DFT results

carbon-doped InAs (F-43m) with a dopant concentration of 6.6×10²⁰ atoms/cm³ (3.7% of the arsenic replaced), neutral dopants in a periodic supercell, lattice constants fixed at the undoped r2SCAN+rVV10 values, without SOC
functional: TASK on r²SCAN geometries
remark: the same calculation in HSE06 missed its lab check
calculated change in the gap between the host-like VBM and CBM on doping: -0.149 eV

vanadium-doped 2H-WSe$_{2}$ (P63/mmc) at a doping level of 3.2×10²⁰ atoms/cm³ (2% W-site substitution), layered bulk crystal, periodic neutral dopants, pristine r2SCAN+rVV10 cell, no SOC
functional: TASK on r²SCAN+rVV10 geometries
remark: the same calculation in HSE06 missed its lab check
calculated change in the gap between the host-like VBM and CBM on doping: -0.042 eV

InGaZnO4 (R3m) with Ge on 25% of the In sites (3.1×10²¹ cm⁻³), crystal with Ga and Zn in separate layers, periodic array of neutral dopants, at the undoped r2SCAN lattice, no spin-orbit coupling
functional: DFT-r2SCAN
remark: the same calculation in HSE06 missed its lab check
calculated change in the gap between the host-like VBM and CBM on doping: -0.382 eV

heavily tin-doped 3C-SiC (F-43m) with 1.56% carbon-site substitution (7.6×10²⁰ cm⁻³), neutral dopants arranged periodically, fixed undoped r2SCAN cell, without spin-orbit interaction
functional: HSE06 on r²SCAN geometries
remark: this method missed its lab check; other states lie between the host-like edges
calculated change in the gap between the host-like VBM and CBM on doping: 0.116 eV

O-site-doped ZnO (P63mc, [H]/([H]+[O]) = 6.25%, N_H = 2.6×10²¹ cm⁻³), non-SOC calculation, ordered array of charge-neutral dopants, undoped r2SCAN cell parameters, dopant point group 3m
functional: DFT-r2SCAN
remark: the same calculation in HSE06 missed its lab check; another form is close in energy, and other methods may prefer it
calculated change in the gap between the host-like VBM and CBM on doping: 0.418 eV

carbon-doped InP (F-43m) with a dopant concentration of 3.1×10²⁰ atoms/cm³ (1.56% of the phosphorus replaced), neutral dopants in a periodic supercell, lattice constants fixed at the undoped r2SCAN+rVV10 values, without SOC
functional: TASK on r²SCAN geometries
remark: the same calculation in HSE06 missed its lab check
calculated change in the gap between the host-like VBM and CBM on doping: -0.083 eV

heavily doped InGaZnO$_{4}$ (R3m) in which 1.4×10²¹ fluorine atoms per cm³ replace 2.78% of the oxygen atoms, crystal with Ga and Zn in separate layers, periodic array of neutral dopants, site beside 1 Ga and 3 Zn, at the undoped r2SCAN lattice, site symmetry m, no spin-orbit coupling
functional: TASK on r²SCAN geometries
remark: the same calculation in HSE06 missed its lab check; another form is close in energy, and other methods may prefer it
calculated change in the gap between the host-like VBM and CBM on doping: -0.002 eV

Si-substituted ZnO (P63mc, Zn-site dopant fraction 2.08%, dopant density 8.8×10²⁰ cm⁻³), neutral dopants arranged periodically, fixed undoped r2SCAN cell, without spin-orbit interaction
functional: DFT-r2SCAN
remark: the same calculation in HSE06 missed its lab check
calculated change in the gap between the host-like VBM and CBM on doping: -0.066 eV

GaAs (F-43m) with Ge on 3.7% of the As sites (8.1×10²⁰ cm⁻³), periodic array of neutral dopants, at the undoped r2SCAN lattice, no spin-orbit coupling
functional: LAK on r²SCAN geometries
remark: the same calculation in HSE06 missed its lab check
calculated change in the gap between the host-like VBM and CBM on doping: -0.106 eV

Sn-substituted Si$_{3}$Ge (P-4m2, 3.12% of Ge atoms replaced, dopant density 3.8×10²⁰ cm⁻³), ordered alloy, neutral dopants in a periodic supercell, undoped r2SCAN lattice parameters, without SOC
functional: LAK on r²SCAN geometries
remark: the same calculation in HSE06 missed its lab check
calculated change in the gap between the host-like VBM and CBM on doping: -0.022 eV

In-substituted Si$_{3}$Ge (P-4m2, 6.25% of Ge atoms replaced, dopant density 7.5×10²⁰ cm⁻³), ordered alloy, neutral dopants in a periodic supercell, undoped r2SCAN lattice parameters, without SOC
functional: HSE06 on r²SCAN geometries
remark: this method missed its lab check
calculated change in the gap between the host-like VBM and CBM on doping: -0.142 eV

heavily tellurium-doped 3C-SiC (F-43m) with 1.56% silicon-site substitution (7.6×10²⁰ cm⁻³), neutral dopants arranged periodically, fixed undoped r2SCAN cell, without spin-orbit interaction
functional: HSE06 on r²SCAN geometries
remark: this method missed its lab check
calculated change in the gap between the host-like VBM and CBM on doping: -0.119 eV

SiGe:C (F-43m, [C] = 1.5×10²¹ cm⁻³, 6.25% of the Si sublattice), ordered alloy, neutral dopants in a periodic supercell, undoped r2SCAN lattice parameters, without SOC
functional: LAK on r²SCAN geometries
remark: the same calculation in HSE06 missed its lab check; other states lie between the host-like edges
calculated change in the gap between the host-like VBM and CBM on doping: 0.011 eV

heavily doped InGaZnO$_{4}$ (R3m) in which 1.4×10²¹ silicon atoms per cm³ replace 11.1% of the indium atoms, layered Ga/Zn ordering, periodically repeated neutral impurities, r2SCAN lattice of the pure host crystal, spin-orbit coupling not included
functional: TASK on r²SCAN geometries
remark: the same calculation in HSE06 missed its lab check
calculated change in the gap between the host-like VBM and CBM on doping: -0.172 eV

heavily doped Si (Fd-3m) with In substituting for 1.56% of the host atoms (7.7×10²⁰ cm⁻³), neutral dopants arranged periodically, fixed undoped r2SCAN cell, without spin-orbit interaction
functional: DFT-r2SCAN
remark: the same calculation in HSE06 missed its lab check
calculated change in the gap between the host-like VBM and CBM on doping: -0.146 eV

ZnO (P63mc) with In on 6.25% of the Zn sites (2.6×10²¹ cm⁻³), periodic array of neutral dopants, at the undoped r2SCAN lattice, no spin-orbit coupling
functional: TASK on r²SCAN geometries
remark: the same calculation in HSE06 missed its lab check
calculated change in the gap between the host-like VBM and CBM on doping: -0.415 eV

3C-SiC (space group F-43m) doped with 3.0×10²¹ cm⁻³ Bi occupying 6.25% of the Si sites, neutral dopants arranged periodically, fixed undoped r2SCAN cell, without spin-orbit interaction
functional: DFT-r2SCAN
remark: the same calculation in HSE06 missed its lab check
calculated change in the gap between the host-like VBM and CBM on doping: 0.052 eV

Al-substituted Si$_{3}$Ge (P-4m2, 3.12% of Ge atoms replaced, dopant density 3.8×10²⁰ cm⁻³), ordered alloy, neutral dopants in a periodic supercell, undoped r2SCAN lattice parameters, without SOC
functional: HSE06 on r²SCAN geometries
remark: this method missed its lab check
calculated change in the gap between the host-like VBM and CBM on doping: -0.054 eV

heavily doped InGaZnO$_{4}$ (R3m) in which 1.4×10²¹ aluminum atoms per cm³ replace 11.1% of the indium atoms, layered Ga/Zn ordering, periodically repeated neutral impurities, r2SCAN lattice of the pure host crystal, spin-orbit coupling not included
functional: TASK on r²SCAN geometries
remark: the same calculation in HSE06 missed its lab check
calculated change in the gap between the host-like VBM and CBM on doping: 0.014 eV

4H-SiC (P63mc) with a substitutional P concentration of 1.0×10²¹/cm³ (2.08% of C lattice sites), charge-neutral periodic doping, hexagonal site bonded to 4 silicon atoms, cell fixed to the undoped r2SCAN lattice, dopant site symmetry 3m, no spin-orbit interaction
functional: TASK on r²SCAN geometries
remark: the same calculation in HSE06 missed its lab check; another form is close in energy, and other methods may prefer it
calculated change in the gap between the host-like VBM and CBM on doping: -0.114 eV

O-site-doped ZnO (P63mc, [I]/([I]+[O]) = 2.78%, N_I = 1.2×10²¹ cm⁻³), neutral dopants arranged periodically, fixed undoped r2SCAN cell, without spin-orbit interaction
functional: DFT-r2SCAN
remark: the same calculation in HSE06 missed its lab check
calculated change in the gap between the host-like VBM and CBM on doping: 0.007 eV

InP:Sn (F-43m, [Sn] = 1.2×10²¹ cm⁻³, 6.25% of the In sublattice), neutral dopants in a periodic supercell, lattice constants fixed at the undoped r2SCAN+rVV10 values, without SOC
functional: LAK on r²SCAN geometries
remark: the same calculation in HSE06 missed its lab check; its carriers are neither clearly free nor bound
calculated change in the gap between the host-like VBM and CBM on doping: -0.145 eV

heavily doped InGaZnO$_{4}$ (R3m) in which 3.1×10²¹ germanium atoms per cm³ replace 25% of the gallium atoms, layered Ga/Zn ordering, periodically repeated neutral impurities, r2SCAN lattice of the pure host crystal, spin-orbit coupling not included
functional: TASK on r²SCAN geometries
remark: the same calculation in HSE06 missed its lab check
calculated change in the gap between the host-like VBM and CBM on doping: -0.277 eV

C-substituted Si$_{3}$Ge (P-4m2, 4.17% of the Si sublattice, dopant concentration 1.5×10²¹ cm⁻³), ordered alloy, periodic array of neutral dopants, site beside 4 Si, at the undoped r2SCAN lattice, site symmetry -42m, no spin-orbit coupling
functional: DFT-r2SCAN
remark: the same calculation in HSE06 missed its lab check; another form is close in energy, and other methods may prefer it
calculated change in the gap between the host-like VBM and CBM on doping: -0.043 eV

heavily doped Ge (Fd-3m) with Sb substituting for 0.463% of the host atoms (2.0×10²⁰ cm⁻³), neutral dopants arranged periodically, fixed undoped r2SCAN cell, without spin-orbit interaction, E$_{c}$ evaluated at L
functional: DFT-r2SCAN
remark: the same calculation in HSE06 missed its lab check; the band edge that is followed isn't the host's outermost in this method
calculated change in the gap between the host-like VBM and CBM on doping: -0.003 eV

R3m phase of InGaZnO$_{4}$ with hafnium impurities occupying 4% of the gallium lattice sites (4.9×10²⁰ per cm³), layered Ga/Zn ordering, periodically repeated neutral impurities, r2SCAN lattice of the pure host crystal, spin-orbit coupling not included
functional: TASK on r²SCAN geometries
remark: the same calculation in HSE06 missed its lab check
calculated change in the gap between the host-like VBM and CBM on doping: 0.016 eV

InAs (F-43m) with Mg on 1.56% of the In sites (2.8×10²⁰ cm⁻³), periodic array of neutral dopants, at the undoped r2SCAN+rVV10 lattice, no spin-orbit coupling
functional: LAK on r²SCAN geometries
remark: the same calculation in HSE06 missed its lab check
calculated change in the gap between the host-like VBM and CBM on doping: 0.027 eV

2H-MoSe2 (P63/mmc) with As on 2.08% of the Se sites (6.7×10²⁰ cm⁻³), bulk layered crystal, periodic array of neutral dopants, at the undoped r2SCAN+rVV10 lattice, no spin-orbit coupling
functional: LAK on r²SCAN+rVV10 geometries
remark: the same calculation in HSE06 missed its lab check
calculated change in the gap between the host-like VBM and CBM on doping: -0.058 eV

cerium-doped SnO$_{2}$ (space group P42/mnm) with 4.17% of the tin substituted (1.1×10²¹ dopant atoms/cm³), neutral dopants arranged periodically, fixed undoped r2SCAN cell, without spin-orbit interaction
functional: HSE06 on r²SCAN geometries
remark: this method missed its lab check
calculated change in the gap between the host-like VBM and CBM on doping: 0.255 eV

S-substituted GaN (P63mc, N-site dopant fraction 2.08%, dopant density 9.2×10²⁰ cm⁻³), neutral dopants arranged periodically, fixed undoped r2SCAN cell, without spin-orbit interaction
functional: LAK on r²SCAN geometries
remark: the same calculation in HSE06 missed its lab check
calculated change in the gap between the host-like VBM and CBM on doping: 0.024 eV

heavily doped InGaZnO$_{4}$ (R3m) in which 3.1×10²¹ lutetium atoms per cm³ replace 25% of the indium atoms, layered Ga/Zn ordering, periodically repeated neutral impurities, r2SCAN lattice of the pure host crystal, spin-orbit coupling not included
functional: TASK on r²SCAN geometries
remark: the same calculation in HSE06 missed its lab check
calculated change in the gap between the host-like VBM and CBM on doping: 0.292 eV

O-site-doped ZnO (P63mc, [H]/([H]+[O]) = 2.78%, N_H = 1.2×10²¹ cm⁻³), non-SOC calculation, ordered array of charge-neutral dopants, undoped r2SCAN cell parameters, dopant point group 3m
functional: DFT-r2SCAN
remark: the same calculation in HSE06 missed its lab check; another form is close in energy, and other methods may prefer it
calculated change in the gap between the host-like VBM and CBM on doping: 0.215 eV